First-principles data

According to DFT-r2SCAN, Zr2InC MAX phase [P63/mmc] (-3% biaxial strain in the (0001) plane) has a cell parameter a of 3.263 Å, a c of 15.28 Å, a calculated density of 7.289 g/cc, an average nearest-neighbor distance of 2.495 Å, a min. Zr–1NN distance of 2.268 Å and a longest Zr bond length in the first coordination shell of 2.268 Å. As measured, unstrained Zr2InC (MAX phase, P63/mmc) has a = 3.34, c = 14.91 Å. As measured, unstrained Zr2InC (P63/mmc) has a density of 7.1 g/cm³.
At the DFT-PBE level, KGeAsCl₂ [P6̄m2] (at 1.5 GPa) shows a cell parameter a of 4.363 Å, a c of 8.693 Å, a calculated density of 2.984 g/cc, an average nearest-neighbor distance of 2.652 Å, a min. As–1NN distance of 2.519 Å and a longest As bond length in the first coordination shell of 2.519 Å.
At the DFT-PBEsol level, ordered ZnS₀.₅Se₀.₅ [R3m] (at 1 GPa) shows a cell parameter a of 3.865 Å, a c of 18.96 Å, a calculated density of 4.909 g/cc, an average nearest-neighbor distance of 2.338 Å, a min. Zn–1NN distance of 2.306 Å and a longest Zn bond length in the first coordination shell of 2.428 Å.
At the DFT-PBEsol level, YbSnWO₆ [P4mm] shows a cell parameter a of 3.862 Å, a c of 8.019 Å, a calculated density of 7.935 g/cc and an average nearest-neighbor distance of 1.979 Å.
At the DFT-PBEsol level, InAl₂P₂As [Imm2] shows a cell parameter a of 4.003 Å, a b lattice parameter of 4.020 Å, a c of 16.99 Å, a calculated density of 3.713 g/cc and an average nearest-neighbor distance of 2.423 Å.
According to DFT-PBE, NaAlO2 [R3m] (at 4.5 GPa) has a cell parameter a of 2.874 Å, a c of 17.21 Å, a calculated density of 3.317 g/cc and an average nearest-neighbor distance of 1.980 Å. When NaAlO2 (β, Pna21) at ambient pressure is measured, the density is 2.74 g/cm³.
According to DFT-r2SCAN, Cd2HgF6 [P-3m1] (+1.5% biaxial strain in the (0001) plane) has a cell parameter a of 3.915 Å, a c of 9.276 Å, a calculated density of 7.276 g/cc, an average nearest-neighbor distance of 2.324 Å, a min. Cd–1NN distance of 2.292 Å and a longest Cd bond length in the first coordination shell of 2.377 Å.
According to DFT-r2SCAN, sodium bismuth sulfide [P4/mmm] (at 2 GPa) has a cell parameter a of 4.017 Å, a c of 5.480 Å, a calculated density of 5.560 g/cc, an average nearest-neighbor distance of 2.740 Å, a min. Na–1NN distance of 2.740 Å and a longest Na bond length in the first coordination shell of 2.841 Å.